Calculated properties

Q: What does r2SCAN with the coupling to phonons give for ZrRh (Cmcm)?
A: The r2SCAN electronic specific heat coefficient γ, including any spin-orbit correction is 4.98 mJ/(mol K²).

Task: estimate the r2SCAN meta-GGA result for orthorhombic Sc3Ge2S (Immm, #71).
Answer: product λ⟨ω²⟩ of EPC constant and mean square phonon frequency in r2SCAN, with any SOC correction 159 meV² and r2SCAN logarithmically averaged phonon energy ħω_log, with the spin-orbit coupling correction if any 17.1 meV

Task: estimate the HSE06+D3 result for trigonal Bi2Pb2Se5 (P-3m1, #164) (remark: without spin-orbit coupling).
Answer: calculated E_gap 0.71 eV

Q: What does r2SCAN meta-GGA give for cubic Zn3Ni2Ge (Fd-3m, #227)?
A: The bulk modulus K is 141 GPa.

Task: estimate the HSE06 hybrid DFT result for Ga4SnSb2Te (I-42m).
Answer: electron complexity factor (HSE06) 0.9, smallest principal electron effective mass (HSE06) 0.04 mₑ, HSE06 electron effective mass along the heaviest direction 0.04 mₑ, smallest HSE06 direct gap between the first and second conduction bands near the band edge 0.12 eV, assured electron complexity factor (HSE06) 0.9 and assured electron density-of-states effective mass (HSE06) 0.04 mₑ

Task: estimate the r2SCAN meta-GGA result for tetragonal Al3CuP2Se2 (P-4m2, #115).
Answer: calculated density 3.59 g/cm³, energy above the lowest-energy combination of other phases 6 meV per atom and atomisation energy per atom 4.06 eV per atom

Q: What does PBEsol, with the gap widened to HSE06's give for tetragonal ordered CdSe0.5S0.5 (I-42d, #122) (carriers: both)?
A: The ε_∞ (scissor-corrected to the HSE06 gap) is 5.8 and the static dielectric constant ε_0 with a scissor correction to the HSE06 gap is 9.7.

Task: estimate the r2SCAN meta-GGA result for the (100) cubic VCu3S4 surface (P-43m, #215).
Answer: surface energy γ 0.56 J/m2